DFT results

Crystal; Symmetry; Case; Functional; Remark; Work function Φ [eV]
WIrO4; Cmmm; (010) surface, 13.4 Å thick; GGA-PBEsol; -; 4.88
Zr4IrGa; I422; (100) surface, 13.2 Å thick; optB88-vdW; -; 3.57
Zr2V3Ru; P63/mmc; (10-10) surface, 13.6 Å film; r²SCAN; -; 3.48
PdTe; -; (11-20) film, about 10 Å thick, with Ni for the outermost Pd; GGA-PBEsol; -; 4.62
LaCo2AsN; Cmcm; (100) surface, 3.7 Å thick; HSEsol; doubtful: this k-mesh is coarse for a metal; 3.39
Au2In2Bi; Cmc21; (100) surface, 8.6 Å thick; r2SCAN+SOC; -; 4.27
BaCuBiAs; P4/nmm; (100) surface, 6.5 Å thick; vdW-DF2; -; 3.92
MoSi2-type Au2Al; -; (100) surface, 8.3 Å thick; MVS; -; 4.45